According to MACE-MPA-0 (machine-learned potential), Pt substituting for Ni in Ru3IrNiAl5 (space group P4mm) (1 in 4) has a substitution energy of -0.80 eV.

According to HSE06+D3(BJ), a Te substitutional on Br (Te_Br) in triclinic AuSe6Br2 (space group P-1) (1 in 6) (remark: doubtful: it includes the strain energy of another functional's geometry) has a substitution energy of 0.69 eV.